## gaseous Ir(iPr-amd)(C2H4), name: (N,N'-diisopropylacetamidinato)(ethylene)iridium
binary-encounter-Bethe (BEB) theory on G0W0 levels//ωB97X-D3(BJ) results
remark: not checked against measurements
electron-impact ionization rate coefficient (Maxwellian electrons, kT = 2 eV): 3.3e-15 m³/s
electron-impact ionization rate coefficient (Maxwellian electrons, kT = 3 eV): 1.7e-14 m³/s
electron-impact ionization rate coefficient (Maxwellian electrons, kT = 5 eV): 8e-14 m³/s
electron-impact ionization rate coefficient (Maxwellian electrons, kT = 10 eV): 3.4e-13 m³/s